Computed values

tetragonal Mo5Ni4 [I4/mmm, no. 139], [110] axis strained by +2%, remaining dimensions unchanged; GGA-PBEsol; DOS within ~0.2 eV of EF 0.938 states/eV per atom; E_strain 5.161 meV/atom; applied uniaxial stress (σ > 0 for tension) 6.424 GPa
monoclinic ZnBr3 [C2, no. 5]; HSE06 hybrid DFT; calculated bandgap 3.5 eV
TaMo3Se6Te2 [Cm]; rev-vdW-DF2; formation enthalpy -0.6 eV/atom
cubic Cu3Ge (copper germanide) [Pm-3m, no. 221], +2.25% shear, axes [001] and [110]; MS1; DOS within ~0.2 eV of EF 0.299 states/eV per atom; mean Fermi velocity ⟨vF⟩ 10.11 10⁵ m/s; E_strain 1.336 meV/atom; τ_shear 1.540 GPa
GdZrSb [I4/mmm], at 4 GPa; PBEsol+SOC; DOS within ~0.2 eV of EF 0.984 states/eV per atom; largest on-site spin moment 6.873 μB; largest absolute orbital contribution to an atom's magnetic moment 0.050 μB
hexagonal Mg3Y3RhCuZn [P-62c, no. 190]; GGA-PBEsol; volume per atom 21 Å³/atom
tetragonal Rb2TaBr2I4 [I4/mmm, no. 139]; SevenNet-l3i5 (machine-learned potential); formation enthalpy -1.2 eV/atom
orthorhombic Nb4WCr3N4 [Amm2, no. 38]; GGA-PBEsol; volume per atom 11 Å³/atom
monoclinic Sb2SSe2 [Cc, no. 9]; r2SCAN meta-GGA (remark: doubtful: it relaxed to a cell whose proportions differ from the given one's by over 8%); minimum optical phonon frequency ω_min at the Γ point (imaginary modes negative) 20.25 cm⁻¹
cubic Ti7AlN2 [Fm-3m, no. 225]; PBEsol+SOC; DOS within ~0.2 eV of EF 1.019 states/eV per atom
cubic Ca2UCdO6 [Fm-3m, no. 225]; GGA-PBEsol; minimum optical phonon frequency ω_min at the Γ point (imaginary modes negative) -246.4 cm⁻¹; mean clamped-ion dielectric constant 4.629; static refractive index n(0) averaged over directions 2.151; refractive index difference ne − no 0.000
orthorhombic CTe2 (carbon ditelluride) [Ibam, no. 72], starting from the C2/c structure; r2SCAN+rVV10; mass per unit volume 4.398 g/cc; mean NN distance 1.908 Å; unit cell dimension a 6.478 Å; lattice parameter b 8.588 Å; length of lattice vector c 7.254 Å; shortest interatomic distance involving Te 1.908 Å